Simulation summary

SiO₂(101) (α-cristobalite, 4.9 Si–CH₃ nm⁻²), C atom (bonded to 3 H and Al; one of 2 alike) of intact adsorbed AlMe2Cl, adsorbate coverage of 0.61 per nm² by PBEsol ΔSCF on r2SCAN+rVV10 geometries (remark: not checked against measurements) => C 1s core-level shift with respect to C bound to 3 H and Al in gaseous dimethylaluminum chloride -1.93 eV